Calculated properties

TlLi2BiCl6 (R-3, No. 148), at 1 GPa by r²SCAN => mean electron mass 0.81 m_e
Ga7As3Bi4 (R3m, No. 160) by GGA-PBEsol => calculated band gap 0.0 eV
LaLu2TaO7 (Cmcm) by r²SCAN (remark: doubtful: two programs disagree under PBEsol) => extinction coefficient at 193 nm 0.908
nitronium nitrate (nitrogen(V) oxide) (P63/mmc, No. 194), at 2 GPa by evGW@r2SCAN => calculated band gap 7.2 eV
MoSn2S4Se2 (P-3m1, No. 164) by PET-MAD-S 1.6 (machine-learned potential) (remark: doubtful: it includes the strain energy of another functional's geometry) => energy of formation -0.4 eV/atom
ZrGe2O6 (P-31m, No. 162) by GGA-PBEsol (remark: without LO-TO splitting) => top optical phonon 744 cm-1
AgCuZnSiS4 (I-4, No. 82) by HSE => calculated smallest direct gap 2.421 eV
FrKAgAuTe2 (P3m1, No. 156) by BEEF-vdW => energy of formation -0.7 eV/atom